Computed values

| compound | case | functional | remark | result |
|---|---|---|---|---|
| diffusion of F toward the bulk at the Co/Si-terminated CoSi<sub>2</sub>(110) surface | the most weakly bound atom of an adsorbed layer of 4.9 F atoms/nm² (4 per cell), with the others left on the surface, from its most stable site on the surface to that up to 2.15 Å deep | RPBE + harmonic transition-state theory on rescaled rev-vdW-DF2 geometries and vibrations | not checked against measurements | log10 of the rate coefficient in 1/s at 200 °C -32.7; log10 of the rate coefficient in 1/s at 300 °C -24.8; log10 of the rate coefficient in 1/s at 400 °C -19.3 |
| initially bare Si<sub>0.5</sub>Ge<sub>0.5</sub>(100)-p(2×2) with buckled dimers after adsorption of 3.3 O per nm² | 1.23 nm² cell | rev-vdW-DF2//r²SCAN+rVV10 | a rebuilt layer, which a real surface needn't reach; one random arrangement of the alloy; r2SCAN+rVV10 missed its lab check on level shifts | surface-modification-induced change in vacuum level relative to the electrostatic potential at the slab center 0.21 eV |